Simulation summary

PBE gives neutral interstitial Zn in zinc tin diarsenide (ZnSnAs2) [P3m1] (36-atom supercell) (remark: doubtful) a total magnetization of the cell of 0.228 μB and a highest spin moment of any atom of 0.026 μB.